First-principles data

Pd2AgGa8 (C2/m)
functional: r2SCAN
V_zz at the Pd nucleus: -0.86 ×10²¹ V/m²
asymmetry parameter η of the Pd EFG tensor: 0.68
Pd quadrupolar coupling constant C_Q (absolute value): 13.7 MHz
Pd NQR frequency ν_NQR (highest line): 3.83 MHz
V_zz at the Ag nucleus: -7.59 ×10²¹ V/m²
asymmetry parameter η of the Ag EFG tensor: 0.04

Zr2Cu2Sn (Cmmm)
functional: r2SCAN
Cu quadrupolar coupling constant C_Q (absolute value): 22.1 MHz
Cu NQR frequency ν_NQR (highest line): 12.4 MHz
V_zz at the Sn nucleus: 16.1 ×10²¹ V/m²
asymmetry parameter η of the Sn EFG tensor: 0.02

Tl3Mg2MnCl9 (P-3m1)
functional: r2SCAN+U+rVV10
formation enthalpy: -1.67 eV/atom

FeCo2Pd6 (C2/m)
functional: r2SCAN
modulus of elasticity in shear: 60.7 GPa
Young modulus: 163 GPa
Poisson ratio (ν): 0.35
density: 10.7 g/cm3
bulk modulus B: 175 GPa
universal elastic anisotropy index: 1.6

HP2-SiS2 (P2_1/c)
functional: r2SCAN
modulus of elasticity in shear: 15.4 GPa
Young modulus: 38.1 GPa
Poisson ratio (ν): 0.24
density: 2.24 g/cm3
bulk modulus B: 23.4 GPa
universal elastic anisotropy index: 1.6
measured: SiS2 (orthorhombic, Ibam): density = 2.02 g/cm³

Mn6N (C2/m)
functional: r2SCAN
elastic stiffness C46: 4.2 GPa

Y2AuGe3 (Fmmm)
functional: r2SCAN
volume: 21.1 Å3/atom

ScNb2Pd9 (P4/mmm)
functional: r2SCAN
plasma frequency: 2.49 eV
RMS Fermi velocity: 2.35 ×10⁵ m/s
electrical resistivity times electron MFP: 22.7 ×10⁻¹⁶ Ω m²
plasma frequency along the direction where it is lowest: 1.81 eV
max. plasma freq.: 2.77 eV
best-axis ρλ: 18.6 ×10⁻¹⁶ Ω m²

Ba2PdSb2 (C2/m)
functional: r2SCAN+rVV10
PDOS(E_F) of barium 5d orbitals per eV per atom of Ba: 0.27
PDOS(E_F) of palladium 4d orbitals per eV per atom of Pd: 0.45
PDOS(E_F) of antimony 5s orbitals per eV per atom of Sb: 0.013
PDOS(E_F) of antimony 5p orbitals per eV per atom of Sb: 0.67

In3SeS3 (I-43m)
functional: r2SCAN
mean energy of the filled sulfur 3p states measured from the Fermi level: -4.13 eV

Mg2Pd4In3 (P-3m1)
functional: r2SCAN
bulk resistivity times mean free path along the axis where the product is largest: 11.4 ×10⁻¹⁶ Ω m²

YInSn2 (P4/mmm)
functional: r2SCAN
volume: 25.5 Å3/atom

FeNi14Rh (Amm2)
functional: r2SCAN
PDOS(E_F) of iron 3d orbitals per eV per atom of Fe: 0.42
PDOS(E_F) of nickel 3d orbitals per eV per atom of Ni: 0.99
PDOS(E_F) of rhodium 4d orbitals per eV per atom of Rh: 0.58

Pd9GaSb2 (P4/mmm)
functional: r2SCAN
unscreened free-electron (Drude) plasma energy: 2.95 eV
minimum Drude plasma frequency over polarization directions: 2.47 eV
localized surface plasmon resonance quality factor −ε_1/ε_2 at 633 nm: 0.13
opaque-surface solar absorptance α_sol: 37 %
VLT (10 nm film): 14 %
width of the photon-energy range with hyperbolic dispersion: 0.00 eV

RaOsF6 (R-3m)
functional: r2SCAN
m_e* in the ab plane: 32 m_0
c-axis electron effective mass: 13 m_0

YRhGa2 (Cmcm)
functional: r2SCAN
CIELAB lightness L*: 77
CIELAB a*: 4
b* (CIELAB color): 5
C* value in CIELAB color space: 6